Simulation summary

According to r2SCAN+U+rVV10, Fe(OH)Br (space group C2/m, #12) has a minimum oxygen–hydrogen bond distance d_min of 0.97 Å, a minimum iron–oxygen bond distance d_min of 2.08 Å and a minimum iron–bromine bond distance d_min of 2.64 Å.
At the r2SCAN+rVV10 level, Cs2Sc2Sb2S (space group I4/mmm, #139) shows a minimum scandium–sulfur bond distance d_min of 2.47 Å, a minimum scandium–antimony bond distance d_min of 3.11 Å and a minimum cesium–sulfur bond distance d_min of 3.50 Å.
At the r2SCAN+U level, Ni5O4(AsO4)2 (space group C2) shows a minimum arsenic–oxygen bond distance d_min of 1.68 Å and a minimum nickel–oxygen bond distance d_min of 1.85 Å.
At the r2SCAN+rVV10 level, BaSeS (space group Cmcm, #63) shows a minimum selenium–sulfur bond distance d_min of 2.28 Å and a minimum barium–sulfur bond distance d_min of 3.21 Å.
According to r2SCAN+U, Ba2CoO4 (space group Pnma, #62) has a minimum cobalt–oxygen bond distance d_min of 1.78 Å and a minimum barium–oxygen bond distance d_min of 2.62 Å.
At the r2SCAN+U level, AgFe2Mo3O12 (space group P-1, #2) shows a minimum molybdenum–oxygen bond distance d_min of 1.73 Å, a minimum iron–oxygen bond distance d_min of 1.97 Å and a minimum silver–oxygen bond distance d_min of 2.25 Å.
According to r2SCAN meta-GGA, Zr2Ir6B (space group Fm-3m, #225) has a minimum iridium–boron bond distance d_min of 2.08 Å and a minimum zirconium–iridium bond distance d_min of 2.85 Å.
At the r2SCAN+rVV10 level, MgBi2 (space group P4/nmm, #129) shows a minimum magnesium–bismuth bond distance d_min of 2.86 Å.
At the r2SCAN meta-GGA level, GdCo2Ge2 (space group I4/mmm, #139) shows a minimum cobalt–germanium bond distance d_min of 2.32 Å and a minimum gadolinium–germanium bond distance d_min of 3.08 Å.
According to r2SCAN meta-GGA, Nb2Cr2C3 (space group C2/m) has a minimum chromium–carbon bond distance d_min of 1.96 Å and a minimum niobium–carbon bond distance d_min of 2.16 Å.
At the r2SCAN+rVV10 level, WO(SO4)2 (space group P21/c) shows a minimum sulfur–oxygen bond distance d_min of 1.41 Å and a minimum tungsten–oxygen bond distance d_min of 1.67 Å.
According to r2SCAN meta-GGA, RbCuNpS3 (space group Cmcm, #63) has a minimum copper–sulfur bond distance d_min of 2.29 Å, a minimum neptunium–sulfur bond distance d_min of 2.70 Å and a minimum rubidium–sulfur bond distance d_min of 3.36 Å.
According to r2SCAN meta-GGA, Pd2In3 (space group P-3m1) has a minimum palladium–indium bond distance d_min of 2.74 Å.
According to r2SCAN+U, BaFe2(P2O7)2 (space group P-1, #2) has a minimum phosphorus–oxygen bond distance d_min of 1.50 Å, a minimum iron–oxygen bond distance d_min of 1.97 Å and a minimum barium–oxygen bond distance d_min of 2.78 Å.
At the r2SCAN meta-GGA level, Al2Ge2O7 (space group C2/c, #15) shows a minimum germanium–oxygen bond distance d_min of 1.70 Å and a minimum aluminum–oxygen bond distance d_min of 1.74 Å.
According to r2SCAN meta-GGA, NiIrO4 (space group Cmmm, #65) has a minimum iridium–oxygen bond distance d_min of 1.85 Å and a minimum nickel–oxygen bond distance d_min of 1.97 Å.